Relaxed structures from a DFT study of an O vacancy near the interface of HfO2 on GaN(0001)

They can include metastable forms and reference structures, such as a clean host or a free molecule. Learned potentials proposed many of the starting structures, and made any amorphous part.

A reaction's end (Ga75H6Hf36N75O72, charge +2), relaxed in r2SCAN:
264
Lattice="11.4785 0 0 -0.4415 11.47 0 0.3635 -0.1144 23.3649" pbc="T T T"
N 8.944 2.629 0.045
N 6.715 0.438 0.069
N 0.566 1.627 0.135
N 5.778 3.405 0.054
N 2.55 3.998 0.109
N 10.979 4.736 0.101
N 4.873 6.409 0.143
N 10.241 7.893 0.122
N 0.986 10.272 0.107
N 1.821 7.037 0.163
N 6.998 8.659 0.212
N 4.153 9.364 0.223
N 8.006 5.658 0.262
N 9.32 10.95 0.326
N 3.664 0.999 0.362
Ga 4.368 4.589 0.718
Ga 0.551 8.451 0.724
Ga 8.808 9.104 0.746
Ga 8.478 0.872 0.773
Ga 10.718 2.938 0.797
Ga 7.548 3.809 0.768
Ga 1.248 5.275 0.817
Ga 9.833 6.111 0.816
Ga 2.788 10.618 0.768
Ga 5.392 1.65 0.856
Ga 2.239 2.216 0.895
Ga 6.631 6.877 0.95
Ga 3.538 7.623 0.918
Ga 5.837 10.104 0.85
Ga -0.345 11.419 0.972
N 8.467 0.782 2.747
N 7.575 3.828 2.747
N 4.44 4.584 2.717
N 0.51 8.408 2.717
N 8.88 9.152 2.736
N 5.379 1.556 2.794
N 2.263 2.269 2.828
N 10.673 3.017 2.777
N 1.35 5.328 2.772
N 9.778 6.108 2.774
N 3.571 7.635 2.836
N 5.823 9.992 2.801
N 2.724 10.681 2.759
N 6.665 6.869 2.853
N -0.377 11.437 2.872
Ga 6.712 0.29 3.425
Ga 3.61 0.992 3.4
Ga 8.9 2.55 3.408
Ga 5.796 3.347 3.389
Ga 2.694 4.069 3.404
Ga 11.079 4.81 3.417
Ga 8.02 5.599 3.427
Ga 4.887 6.344 3.428
Ga 1.79 7.117 3.409
Ga 10.221 7.903 3.382
Ga 7.127 8.68 3.416
Ga 4.054 9.435 3.407
Ga 0.977 10.158 3.425
Ga 9.308 10.931 3.41
Ga 0.499 1.765 3.462
N 6.709 0.248 5.375
N 3.606 0.997 5.356
N 0.496 1.77 5.411
N 8.902 2.536 5.391
N 5.809 3.317 5.353
N 2.706 4.069 5.367
N 11.09 4.82 5.387
N 8.015 5.599 5.387
N 4.913 6.359 5.376
N 1.811 7.116 5.372
N 10.215 7.888 5.356
N 7.133 8.656 5.374
N 4.05 9.413 5.365
N 0.951 10.167 5.383
N 9.326 10.936 5.375
Ga 11.538 -0.028 6
Ga 8.464 0.741 6.015
Ga 5.375 1.517 5.966
Ga 2.281 2.272 5.979
Ga 10.665 3.049 6.036
Ga 7.572 3.817 5.991
Ga 4.476 4.579 5.986
Ga 1.377 5.335 6.01
Ga 9.782 6.112 6.014
Ga 6.678 6.879 6.005
Ga 3.583 7.634 5.992
Ga 0.491 8.386 6.016
Ga 8.894 9.152 6.02
Ga 5.81 9.928 5.999
Ga 2.725 10.68 5.989
N 5.394 1.494 7.912
N 2.284 2.263 7.932
N 4.493 4.571 7.934
N 2.724 10.673 7.939
N 11.541 -0.016 7.963
N 8.475 0.734 8.005
N 7.584 3.808 7.977
N 1.378 5.326 7.984
N 9.78 6.098 7.988
N 6.679 6.878 7.974
N 3.582 7.625 7.957
N 0.483 8.376 7.979
N 8.899 9.153 7.986
N 5.81 9.917 7.954
N 10.668 3.046 8.054
Ga 3.63 0.991 8.529
Ga 8.886 2.519 8.512
Ga 5.796 3.27 8.53
Ga 2.732 4.045 8.536
Ga 6.689 0.214 8.596
Ga 0.546 1.743 8.599
Ga 8.008 5.615 8.586
Ga 4.906 6.356 8.587
Ga 1.824 7.118 8.597
Ga 7.13 8.668 8.632
Ga 4.05 9.405 8.586
Ga 0.952 10.172 8.552
Ga 9.364 10.916 8.643
Ga 11.099 4.857 8.659
Ga 10.198 7.876 8.656
N 6.711 0.188 10.548
N 3.678 0.984 10.455
N 5.803 3.24 10.465
N 2.771 4.021 10.473
N 7.988 5.613 10.549
N 4.039 9.402 10.546
N 0.955 10.17 10.486
N 0.604 1.744 10.595
N 4.882 6.35 10.557
N 1.808 7.105 10.581
N 10.191 7.844 10.628
N 7.125 8.686 10.59
N 9.403 10.888 10.61
N 8.955 2.443 10.718
N 11.117 4.856 10.694
Ga 2.426 2.247 11.118
Ga 10.802 3.036 11.138
Ga 7.434 3.901 11.086
Ga 4.508 4.536 11.124
Ga 1.501 5.279 11.136
Ga 6.653 6.921 11.141
Ga 0.478 8.425 11.113
Ga 2.719 10.7 11.075
Ga 8.443 0.518 11.237
Ga 5.412 1.473 11.187
Ga 3.567 7.649 11.187
Ga 11.163 11.409 11.228
Ga 5.762 9.921 11.274
Ga 9.702 6.109 11.369
Ga 8.892 9.117 11.365
H 8.723 2.622 11.703
H 10.66 2.906 12.822
O 7.647 3.624 12.947
O 4.877 4.22 12.93
O 2.132 5.242 12.929
H 8.855 9.215 12.914
O 2.521 11.001 12.86
O 5.413 1.262 12.989
O 2.603 2.353 12.999
O 6.421 6.9 12.978
O 0.626 8.586 12.984
O 0.357 0.067 13.075
O 8.33 0.59 13.139
O 9.207 6.133 13.148
O 3.384 7.853 13.069
O 5.638 9.918 13.139
Hf 1.542 6.995 13.88
Hf 0.806 1.857 13.969
Hf 6.503 5.108 14.058
Hf 3.939 0.797 14.163
Hf 8.761 2.356 14.199
Hf 5.116 8.012 14.187
Hf 1.23 10.135 14.305
Hf 3.418 4.328 14.351
O 4.76 6.024 14.616
Hf 6.819 11.003 14.648
O 11.455 5.925 14.651
O 6.806 8.937 14.982
O 1.897 0.807 15.145
O 10.518 1.664 15.084
O 1.53 3.427 15.1
Hf 9.476 6.13 15.092
O 3.047 10.421 15.164
O 9.078 4.014 15.27
O 2.453 5.893 15.401
O 3.969 2.509 15.489
O 1.451 8.256 15.456
O 5.514 0.351 15.552
O 7.648 1.615 15.577
O 7.476 6.255 15.596
O 6.034 4.052 15.703
O 11.327 10.168 15.755
O 8.515 10.677 15.857
O 4.277 8.358 16.097
Hf 0.731 4.895 16.316
O 9.704 7.904 16.256
Hf 10.674 0.17 16.611
Hf 5.878 2.212 16.723
Hf 7.827 8.808 16.667
Hf 4.142 10.355 16.862
O 10.159 5.281 16.974
Hf 2.951 7.123 16.99
Hf 2.441 2.21 17.069
O 6.203 10.159 17.101
Hf 0.028 8.623 17.172
Hf 9.325 3.323 17.318
O 4.59 5.8 17.264
O 11.559 3.335 17.37
O 2.422 4.359 17.384
Hf 6.563 5.468 17.381
O 0.789 6.606 17.473
O 0.859 1.011 17.558
O 3.571 0.551 17.683
O 7.4 3.495 17.654
O 2.078 8.951 17.837
O 6.792 7.487 17.882
O 9.769 1.458 17.975
O 4.417 2.87 18.132
O 10.534 10.217 18.123
O 6.11 0.927 18.355
O 8.138 9.528 18.665
Hf 3.772 4.759 18.849
O 8.54 5.95 18.808
Hf 10.533 5.857 18.906
O 4.407 9.837 18.857
O 3.102 6.771 19.049
Hf 11.564 2.199 19.125
O 10.717 7.824 19.121
Hf 6.348 10.576 19.143
O 2.133 2.619 19.267
O 5.834 4.957 19.271
O 10.09 3.765 19.377
Hf 4.306 1.181 19.613
Hf 7.742 7.586 19.73
Hf 2.845 8.91 19.719
Hf 9.624 10.432 19.917
O 11.376 0.545 20.281
O 8.357 0.144 20.401
O 2.314 10.704 20.364
O 6.365 8.96 20.481
O 1.487 5.084 20.575
O 5.691 0.073 20.737
O 5.559 2.517 20.668
O 1.365 7.877 20.904
O 9.024 8.649 20.921
O 3.93 4.673 21.006
O 10.202 5.891 21.034
O 3.985 7.896 21.142
O 11.623 2.893 21.18
O 7.958 3.427 21.194
Hf 6.134 4.412 21.164
O 6.858 6.467 21.227
O 2.944 1.513 21.323
O 11.107 9.886 21.288
Hf 10.854 7.876 21.36
Hf 7.088 1.323 21.47
Hf 2.111 3.341 21.472
Hf 2.649 6.436 21.479
Hf 1.423 -0.054 21.61
Hf 9.968 3.923 21.583
Hf 5.744 8.056 22.121
H 8.252 5.782 22.637
H 3.981 0.978 22.708
H 9.781 10.832 22.678

A reaction's end (Ga75H6Hf36N75O72, charge +2), relaxed in r2SCAN:
264
Lattice="11.4785 0 0 -0.4415 11.47 0 0.3635 -0.1144 23.3649" pbc="T T T"
N 8.958 2.635 0.043
N 5.786 3.404 0.044
N 6.721 0.444 0.067
N 0.571 1.63 0.136
N 2.553 4 0.115
N 10.997 4.741 0.105
N 10.241 7.902 0.14
N 0.983 10.277 0.103
N 4.875 6.419 0.155
N 1.824 7.039 0.174
N 7 8.664 0.21
N 4.154 9.37 0.227
N 8.016 5.662 0.256
N 9.323 10.956 0.33
N 3.669 1.001 0.364
Ga 4.38 4.592 0.711
Ga 0.556 8.457 0.733
Ga 8.482 0.88 0.773
Ga 10.727 2.942 0.801
Ga 7.553 3.812 0.761
Ga 1.258 5.277 0.832
Ga 9.841 6.112 0.819
Ga 8.806 9.113 0.759
Ga 2.788 10.623 0.766
Ga 5.398 1.654 0.855
Ga 2.245 2.215 0.902
Ga 3.544 7.629 0.93
Ga 5.84 10.112 0.851
Ga 6.638 6.881 0.951
Ga -0.342 11.423 0.977
N 8.473 0.787 2.745
N 7.583 3.831 2.74
N 4.451 4.587 2.713
N 0.517 8.413 2.721
N 8.884 9.157 2.74
N 5.386 1.559 2.791
N 2.27 2.272 2.832
N 10.683 3.022 2.779
N 1.36 5.331 2.782
N 9.787 6.11 2.775
N 3.579 7.639 2.844
N 5.83 9.995 2.8
N 2.73 10.685 2.759
N 6.674 6.873 2.852
N -0.37 11.442 2.875
Ga 6.718 0.294 3.425
Ga 3.62 0.995 3.402
Ga 8.908 2.555 3.408
Ga 5.806 3.349 3.388
Ga 2.709 4.072 3.405
Ga 11.086 4.813 3.424
Ga 8.026 5.6 3.425
Ga 4.896 6.345 3.429
Ga 1.798 7.123 3.413
Ga 10.226 7.908 3.382
Ga 7.131 8.683 3.42
Ga 4.061 9.441 3.41
Ga 0.984 10.163 3.429
Ga 9.313 10.937 3.41
Ga 0.506 1.77 3.468
N 5.822 3.318 5.348
N 6.715 0.251 5.37
N 3.618 1 5.357
N 0.506 1.775 5.418
N 8.914 2.54 5.385
N 2.722 4.071 5.368
N 11.099 4.824 5.395
N 8.022 5.6 5.38
N 4.923 6.36 5.378
N 1.821 7.122 5.372
N 10.223 7.894 5.354
N 7.14 8.657 5.376
N 4.059 9.417 5.366
N 0.96 10.17 5.385
N 9.335 10.939 5.37
Ga 11.543 -0.027 5.997
Ga 8.472 0.747 6.011
Ga 5.388 1.523 5.971
Ga 2.296 2.275 5.976
Ga 10.668 3.052 6.043
Ga 7.584 3.817 5.998
Ga 4.495 4.578 5.992
Ga 1.394 5.34 6
Ga 9.782 6.12 6.008
Ga 6.69 6.878 6.01
Ga 3.595 7.637 5.991
Ga 0.498 8.388 6.016
Ga 8.901 9.159 6.019
Ga 5.82 9.933 6
Ga 2.735 10.685 5.992
N 5.408 1.5 7.917
N 2.306 2.265 7.933
N 4.514 4.567 7.94
N 2.733 10.678 7.941
N 11.548 -0.018 7.963
N 8.48 0.728 7.975
N 7.6 3.804 7.962
N 1.405 5.335 7.971
N 9.776 6.114 7.979
N 6.694 6.873 7.977
N 3.595 7.627 7.955
N 0.49 8.377 7.978
N 8.906 9.162 7.982
N 5.819 9.918 7.953
N 10.687 3.054 8.074
Ga 3.651 0.992 8.536
Ga 2.753 4.049 8.534
Ga 0.962 10.171 8.549
Ga 6.706 0.217 8.595
Ga 0.574 1.733 8.563
Ga 8.876 2.499 8.574
Ga 5.828 3.272 8.557
Ga 11.118 4.901 8.605
Ga 8.012 5.595 8.608
Ga 4.919 6.357 8.586
Ga 1.839 7.126 8.594
Ga 7.139 8.665 8.628
Ga 4.061 9.407 8.582
Ga 9.358 10.927 8.643
Ga 10.198 7.888 8.655
N 6.731 0.2 10.546
N 3.68 0.991 10.464
N 5.858 3.242 10.494
N 2.793 4.025 10.469
N 4.046 9.405 10.54
N 0.956 10.175 10.483
N 0.593 1.766 10.63
N 8.924 2.475 10.617
N 7.99 5.575 10.569
N 4.888 6.352 10.554
N 1.811 7.105 10.577
N 10.183 7.866 10.625
N 7.131 8.677 10.582
N 9.385 10.928 10.608
Ga 10.705 3.053 10.746
N 11.124 4.884 10.664
Ga 2.436 2.265 11.122
Ga 7.578 3.778 11.133
Ga 4.552 4.527 11.11
Ga 1.515 5.273 11.125
Ga 6.668 6.901 11.13
Ga 0.476 8.426 11.105
Ga 2.725 10.7 11.07
Ga 8.462 0.651 11.226
Ga 5.428 1.477 11.191
Ga 3.573 7.65 11.178
Ga 5.782 9.93 11.246
Ga 11.15 11.406 11.215
Ga 9.685 6.13 11.361
Ga 8.881 9.155 11.358
O 4.846 4.223 12.93
O 2.11 5.218 12.933
H 8.841 9.241 12.909
O 2.529 10.98 12.859
O 5.441 1.231 13.003
O 2.631 2.344 13.003
O 7.627 3.664 13.013
O 6.401 6.921 12.969
O 0.606 8.562 12.979
O 0.378 0.044 13.054
O 8.326 0.61 13.131
H 10.942 3.598 13.067
O 3.35 7.853 13.062
O 5.624 9.915 13.112
O 9.224 6.147 13.155
H 11.166 4.167 13.535
Hf 1.531 6.972 13.866
Hf 0.849 1.82 13.958
Hf 6.467 5.129 14.022
Hf 3.949 0.763 14.159
Hf 8.682 2.374 14.211
Hf 5.087 8.027 14.175
Hf 1.215 10.113 14.289
Hf 3.425 4.317 14.372
O 11.435 5.849 14.615
O 4.726 6.053 14.606
Hf 6.786 11.015 14.575
O 10.505 1.647 14.933
O 6.766 8.953 14.987
O 1.906 0.787 15.133
O 1.535 3.396 15.131
Hf 9.448 6.137 15.111
O 3.027 10.394 15.163
O 9.121 3.989 15.338
O 2.423 5.88 15.401
O 1.406 8.239 15.447
O 7.565 1.615 15.544
O 3.962 2.474 15.493
O 5.499 0.301 15.556
O 7.454 6.206 15.567
O 5.946 4.053 15.661
O 11.306 10.199 15.734
O 8.463 10.708 15.839
O 4.256 8.353 16.097
O 9.679 7.927 16.229
Hf 0.707 4.886 16.321
Hf 10.622 0.213 16.561
Hf 5.836 2.204 16.719
Hf 7.801 8.848 16.666
Hf 4.118 10.338 16.874
O 10.155 5.354 17.007
Hf 2.909 7.14 16.975
Hf 2.431 2.204 17.062
O 4.494 5.773 17.241
Hf -0.002 8.656 17.157
O 6.163 10.113 17.159
Hf 6.439 5.453 17.319
Hf 9.281 3.426 17.411
O 11.502 3.362 17.381
O 2.374 4.338 17.409
O 0.816 1.036 17.508
O 0.789 6.617 17.464
O 7.322 3.521 17.631
O 3.563 0.557 17.666
O 6.811 7.433 17.837
O 2.054 8.98 17.825
O 9.726 1.518 17.911
O 4.397 2.895 18.141
O 10.47 10.257 18.078
O 6.087 0.924 18.347
O 8.107 9.507 18.673
Hf 3.683 4.779 18.889
Hf 10.623 5.905 18.936
O 8.631 5.962 18.915
O 4.361 9.864 18.889
O 3.11 6.82 19.03
Hf 11.557 2.199 19.111
O 10.764 7.881 19.107
O 2.132 2.541 19.25
Hf 6.32 10.571 19.169
O 5.788 5.01 19.252
O 10.102 3.778 19.412
Hf 4.3 1.203 19.593
Hf 7.705 7.558 19.709
Hf 2.811 8.909 19.718
Hf 9.603 10.41 19.9
O 11.334 0.55 20.261
O 8.348 0.135 20.393
O 1.635 5.037 20.415
O 2.255 10.694 20.372
O 6.332 8.951 20.481
O 5.574 2.526 20.638
O 5.679 0.091 20.748
O 1.347 7.837 20.917
O 9.01 8.605 20.894
Hf 6.139 4.422 21.125
O 3.969 4.673 21.05
O 10.336 5.887 21.061
O 11.654 2.911 21.178
O 7.971 3.429 21.185
O 6.848 6.465 21.239
O 3.962 7.893 21.16
O 2.954 1.514 21.33
O 11.076 9.901 21.297
Hf 10.84 7.892 21.393
Hf 7.088 1.333 21.466
Hf 2.139 3.329 21.481
Hf 2.658 6.439 21.499
Hf 1.39 -0.039 21.61
Hf 9.985 3.926 21.587
Hf 5.74 8.059 22.134
H 8.25 5.786 22.633
H 3.985 0.978 22.71
H 9.78 10.833 22.682

A reaction's end (Ga75H6Hf36N75O72, charge +2), relaxed in HSE06:
264
Lattice="11.4785 0 0 -0.4415 11.47 0 0.3635 -0.1144 23.3649" pbc="T T T"
N 6.718 0.421 0.1
N 8.937 2.594 0.069
N 5.78 3.367 0.073
N 2.56 3.979 0.113
N 10.973 4.72 0.14
N 4.886 6.382 0.116
N 10.248 7.872 0.096
N 0.988 10.255 0.11
N 0.572 1.591 0.167
N 1.83 7.024 0.163
N 6.995 8.632 0.207
N 4.16 9.339 0.218
N 8.008 5.633 0.27
N 9.328 10.925 0.338
N 3.661 0.978 0.364
Ga 4.372 4.561 0.724
Ga 0.55 8.433 0.714
Ga 8.814 9.077 0.735
Ga 8.482 0.84 0.803
Ga 10.722 2.906 0.813
Ga 7.546 3.785 0.785
Ga 1.254 5.257 0.817
Ga 9.832 6.105 0.83
Ga 2.792 10.594 0.769
Ga 5.386 1.619 0.885
Ga 2.244 2.199 0.903
Ga 3.551 7.602 0.911
Ga 5.838 10.076 0.853
Ga 6.634 6.855 0.95
Ga -0.337 11.388 0.99
N 4.447 4.566 2.72
N 0.515 8.388 2.712
N 8.884 9.129 2.73
N 8.471 0.759 2.765
N 5.38 1.536 2.813
N 2.269 2.253 2.835
N 10.677 2.997 2.785
N 7.578 3.808 2.756
N 1.357 5.309 2.772
N 9.78 6.094 2.782
N 3.581 7.612 2.829
N 5.828 9.97 2.803
N 2.732 10.662 2.76
N 6.667 6.847 2.851
N -0.371 11.414 2.885
Ga 6.714 0.267 3.434
Ga 3.61 0.973 3.411
Ga 8.905 2.531 3.415
Ga 5.801 3.329 3.4
Ga 2.701 4.052 3.409
Ga 11.084 4.793 3.417
Ga 8.023 5.58 3.432
Ga 4.892 6.324 3.433
Ga 1.797 7.098 3.403
Ga 10.227 7.887 3.384
Ga 7.132 8.657 3.413
Ga 4.059 9.412 3.407
Ga 0.985 10.136 3.425
Ga 9.313 10.907 3.414
Ga 0.505 1.746 3.466
N 6.71 0.23 5.38
N 3.61 0.982 5.364
N 0.505 1.756 5.41
N 8.908 2.521 5.385
N 5.816 3.302 5.358
N 2.715 4.054 5.372
N 11.097 4.806 5.385
N 8.021 5.581 5.387
N 4.919 6.341 5.381
N 1.82 7.1 5.368
N 10.224 7.873 5.356
N 7.137 8.635 5.37
N 4.053 9.394 5.366
N 0.962 10.151 5.381
N 9.333 10.919 5.372
Ga 8.472 0.731 6.012
Ga 5.38 1.506 5.969
Ga 2.285 2.259 5.983
Ga 10.666 3.033 6.036
Ga 7.583 3.796 6.003
Ga 4.486 4.561 5.996
Ga 1.384 5.321 6.006
Ga 9.787 6.096 6.011
Ga 6.687 6.857 6.006
Ga 3.59 7.616 5.994
Ga 0.502 8.372 6.009
Ga 8.898 9.138 6.009
Ga 5.816 9.908 5.994
Ga 2.732 10.666 5.99
Ga 11.105 11.428 5.991
N 5.397 1.489 7.917
N 2.292 2.255 7.939
N 4.504 4.555 7.948
N 5.814 9.893 7.949
N 2.733 10.667 7.942
N 11.553 -0.026 7.953
N 8.48 0.719 7.979
N 10.68 3.035 8.03
N 7.599 3.786 7.971
N 1.388 5.319 7.984
N 9.786 6.091 7.986
N 6.688 6.854 7.974
N 3.591 7.609 7.964
N 0.5 8.372 7.971
N 8.901 9.141 7.97
Ga 3.635 0.986 8.532
Ga 5.821 3.262 8.549
Ga 2.74 4.036 8.539
Ga 0.96 10.168 8.547
Ga 6.697 0.2 8.56
Ga 0.546 1.738 8.586
Ga 8.902 2.496 8.586
Ga 11.104 4.839 8.634
Ga 8.014 5.583 8.592
Ga 4.918 6.34 8.593
Ga 1.829 7.11 8.595
Ga 10.21 7.878 8.627
Ga 7.139 8.641 8.617
Ga 4.053 9.393 8.578
Ga 9.368 10.908 8.609
N 6.711 0.174 10.514
N 3.669 0.991 10.467
N 5.84 3.238 10.494
N 2.773 4.021 10.482
N 4.038 9.399 10.543
N 0.962 10.183 10.488
N 0.581 1.754 10.597
N 8.913 2.468 10.614
N 7.997 5.572 10.558
N 4.891 6.335 10.57
N 1.807 7.104 10.589
N 10.206 7.886 10.587
N 7.132 8.647 10.578
N 9.397 10.912 10.577
N 11.112 4.841 10.681
Ga 8.455 0.627 11.101
Ga 2.401 2.253 11.111
Ga 10.699 3.015 11.054
Ga 7.566 3.782 11.086
Ga 4.528 4.511 11.119
Ga 1.486 5.271 11.122
Ga 0.484 8.441 11.107
Ga 2.723 10.703 11.079
Ga 11.594 -0.055 11.213
Ga 5.421 1.463 11.159
Ga 6.676 6.874 11.153
Ga 3.575 7.639 11.174
Ga 5.785 9.901 11.208
Ga 9.719 6.143 11.285
Ga 8.89 9.143 11.324
H 10.64 2.798 12.796
O 2.061 5.257 12.942
H 8.824 9.288 12.881
O 2.526 11.024 12.873
O 5.47 1.202 12.973
O 2.574 2.353 13.018
O 7.572 3.679 12.996
O 4.758 4.185 12.961
O 6.401 6.856 13.003
O 0.65 8.628 12.989
O 0.329 0.061 13.081
O 8.33 0.541 13.059
O 9.324 6.391 13.053
O 3.391 7.867 13.068
O 5.677 9.856 13.095
Hf 8.779 2.318 13.867
Hf 1.546 7.036 13.871
Hf 0.795 1.826 13.97
Hf 6.354 5.058 14.074
Hf 3.969 0.832 14.15
Hf 5.109 7.992 14.193
Hf 1.276 10.159 14.336
H 10.456 4.223 14.365
Hf 3.296 4.317 14.362
Hf 6.81 10.933 14.483
O 4.673 6.047 14.63
O 9.574 4.098 14.739
O 11.437 6 14.674
Hf 9.446 6.393 14.985
O 6.81 8.937 15.016
O 1.884 0.788 15.146
O 10.487 1.745 15.149
O 1.388 3.462 15.079
O 3.139 10.508 15.176
O 2.401 5.92 15.421
O 5.687 0.423 15.537
O 7.856 2.03 15.524
O 3.917 2.489 15.473
O 7.521 6.041 15.504
O 1.492 8.298 15.457
O 5.918 4.071 15.781
O -0.129 10.176 15.782
O 8.472 10.813 15.801
O 4.281 8.415 16.119
O 9.672 8.045 16.191
Hf 0.684 4.962 16.327
Hf 10.712 0.185 16.62
Hf 7.852 8.996 16.726
Hf 5.97 2.257 16.759
O 9.889 5.296 16.81
Hf 9.334 3.148 16.853
Hf 4.222 10.418 16.891
Hf 2.969 7.158 16.988
Hf 2.525 2.197 17.108
Hf 0.005 8.619 17.21
O 6.222 10.167 17.196
O 2.433 4.324 17.303
O 4.641 5.899 17.311
Hf 6.663 5.483 17.42
O 0.803 1.222 17.502
O 0.692 6.615 17.472
O 7.532 3.507 17.569
O 11.328 3.614 17.551
O 3.552 0.525 17.738
O 6.971 7.509 17.816
O 9.762 1.503 17.925
O 2.018 8.916 17.879
O 4.417 2.835 18.125
O 10.555 10.238 18.143
O 6.113 0.924 18.358
O 8.171 9.611 18.716
Hf 3.807 4.767 18.796
Hf 10.319 5.655 18.827
O 8.365 5.809 18.85
O 4.395 9.874 18.875
O 3.033 6.728 19.04
O 10.437 7.688 19.07
Hf 11.503 2.292 19.176
O 5.839 4.858 19.234
Hf 6.363 10.589 19.232
O 2.062 2.756 19.286
O 10.073 3.755 19.622
Hf 4.346 1.135 19.678
Hf 7.873 7.606 19.73
Hf 2.836 8.917 19.74
Hf 9.639 10.492 19.967
O 11.405 0.569 20.256
O 6.404 8.903 20.437
O 2.352 10.706 20.406
O 8.366 0.19 20.454
O 5.564 2.506 20.701
O 5.729 0.075 20.783
O 1.363 5.121 20.797
O 3.895 4.704 20.942
O 1.348 7.888 20.868
O 10.064 5.924 21.035
O 9.034 8.731 20.986
O 3.992 7.906 21.119
Hf 6.143 4.424 21.154
O 6.872 6.463 21.179
O 11.15 9.881 21.241
O 2.949 1.51 21.291
O 11.644 2.842 21.272
O 7.932 3.44 21.269
Hf 10.835 7.834 21.312
Hf 7.117 1.383 21.545
Hf 2.106 3.353 21.462
Hf 2.634 6.438 21.478
Hf 1.429 -0.046 21.621
Hf 9.992 3.946 21.668
Hf 5.759 8.021 22.097
H 8.261 5.757 22.646
H 3.987 0.969 22.714
H 9.79 10.813 22.694
